- Si44O66 model of amorphous SiOₓ with x = 1.5, reaction Si-O + HCl → Si-Cl + H-O of one molecule with one Si-O bond, cleavage of one 1.66 Å bond selected for a low-lying TS, attacked Si coordinated to 2 O and 2 Si, departing O to 2 Si, bond angle 145° at that O: rev-vdW-DF2 on r2SCAN+rVV10 geometries (remark: not checked against measurements; the glass is a bond-switching model) reactant complex energy with respect to the isolated molecule and the empty glass -0.36 eV
- silicon-rich hydrogenated amorphous silicon nitride (SiN:H) with 13% H (modelled as Si52N56H16), reaction Si-Si + NH3 → Si-NH2 + H-Si of one molecule with one Si-Si bond, at one 2.37 Å bond picked for a low product, with the attacked Si bonded to 3 N and 1 Si, and the leaving Si to 3 N and 1 Si at angles of 98°, 98° and 117° to the bond: rev-vdW-DF2 on r2SCAN+rVV10 geometries (remark: not checked against measurements; the glass is a bond-switching model; other bonds change too) reactant complex energy with respect to the isolated molecule and the empty glass 1.38 eV
- SrTiO3 with an amorphous structure, reaction Sr-O + H2 → Sr-H + H-O of one molecule with one Sr-O bond, one reaction site selected for a low transition state, bond length 2.55 Å, 8 O on the attacked Sr, 2 Ti and 2 Sr on the leaving O, angles to that bond at O of 99°, 118° and 155°: r2SCAN+rVV10 (remark: not checked against measurements; a learned potential made the glass; other bonds change too; the search is unsure in glasses with a metal) reactant complex energy with respect to the isolated molecule and the empty glass 0.30 eV
- GeO2 with an amorphous structure, reaction Ge-O + NH3 → Ge-NH2 + H-O of one molecule with one Ge-O bond, local geometry of one site selected for a low transition state: Ge–O 1.75 Å, Ge–O–Ge 160°, 4 O nearest neighbours at the attacked Ge, 2 Ge at the leaving O: r2SCAN on r2SCAN+rVV10 geometries (remark: not checked against measurements; a learned potential made the glass) reactant complex energy with respect to the isolated molecule and the empty glass -0.97 eV
- organosilicate glass (SiCOH) with 25% of the bridging O atoms replaced by CH2 (Si32C16O48H32 supercell), reaction Si-C + CH3OH → Si-OCH3 + H-C of one molecule with one Si-C bond, for one 1.86 Å Si–C bond selected for low transition-state energy, attacked Si coordinated by 3 O and 1 C, leaving C by 2 H and 2 Si, at 108°, 111° and 114° to the breaking bond: r2SCAN on r2SCAN+rVV10 geometries (remark: not checked against measurements; the glass is a bond-switching model) reactant complex energy with respect to the isolated molecule and the empty glass -0.15 eV
- GeSe2 with an amorphous structure, reaction Se-Se + H2S → Se-SH + H-Se of one molecule with one Se-Se bond, one bond chosen as typical (2.35 Å), attacked Se coordinated by 1 Se and 1 Ge, leaving Se by 1 Se and 1 Ge, angle to the bond 94°: rev-vdW-DF2 on r2SCAN+rVV10 geometries (remark: not checked against measurements; a learned potential made the glass) reactant complex energy with respect to the isolated molecule and the empty glass -0.37 eV
- amorphous Si28B6P4O75 (BPSG, 3 B : 2 P : 14 Si), reaction Si-O + HBr → Si-Br + H-O of one molecule with one Si-O bond, site selected as typical, Si–O distance 1.63 Å, first shell of 4 O for the attacked Si and 2 Si for the leaving O, Si–O–Si = 141°: rev-vdW-DF2 on r2SCAN+rVV10 geometries (remark: not checked against measurements; the glass is a bond-switching model) reactant complex energy with respect to the isolated molecule and the empty glass 0.00 eV
- Si22C22O33H66 supercell representing low-k OSG (SiCOH) with one terminal methyl per Si, reaction Si-O + H2S → Si-SH + H-O of one molecule with one Si-O bond, for one representative 1.63 Å Si–O bond, attacked Si coordinated by 3 O and 1 C, leaving O by 2 Si, Si–O–Si angle 133°: r2SCAN+rVV10 (remark: not checked against measurements; the glass is a bond-switching model) reactant complex energy with respect to the isolated molecule and the empty glass -0.03 eV
- LaAlO3 with an amorphous structure, reaction Al-O + CH3OH → Al-OCH3 + H-O of one molecule with one Al-O bond, at a single typical bond 1.75 Å long, where the attacked aluminum has 4 Al–O bonds and the leaving oxygen has 2 O–Al and 2 O–La bonds, the reacting one at 85°, 121° and 126° to the others: r2SCAN+rVV10 (remark: not checked against measurements; a learned potential made the glass; other bonds change too; the search is unsure in glasses with a metal) reactant complex energy with respect to the isolated molecule and the empty glass 2.31 eV
- Y2Si2O7 with an amorphous structure, reaction Si-O + NH3 → Si-NH2 + H-O of one molecule with one Si-O bond, at a 1.64 Å scissile bond chosen as representative, where the attacked silicon has 4 O ligands and the leaving oxygen binds 1 Si and 2 Y at 121° and 128° to the bond: PBE0-D3(BJ) on r2SCAN+rVV10 geometries (remark: not checked against measurements; a learned potential made the glass; other bonds change too; the search is unsure in glasses with a metal) reactant complex energy with respect to the isolated molecule and the empty glass -0.04 eV
- As2Se3 with an amorphous structure, reaction Se-Se + H2 → Se-H + H-Se of one molecule with one Se-Se bond, one bond chosen as typical (2.37 Å), attacked Se coordinated by 1 Se and 1 As, leaving Se by 1 Se and 1 As, angle to the bond 101°: rev-vdW-DF2 on r2SCAN+rVV10 geometries (remark: not checked against measurements; a learned potential made the glass) reactant complex energy with respect to the isolated molecule and the empty glass 0.05 eV
- amorphous Al2SiO5, reaction Al-O + H2 → Al-H + H-O of one molecule with one Al-O bond, at one 1.74 Å bond picked as typical, with the attacked Al bonded to 4 O, and the leaving O to 3 Al at angles of 100° and 129° to the bond: PBE0-D3(BJ) on r2SCAN+rVV10 geometries (remark: not checked against measurements; a learned potential made the glass; the search is unsure in glasses with a metal) reactant complex energy with respect to the isolated molecule and the empty glass 1.00 eV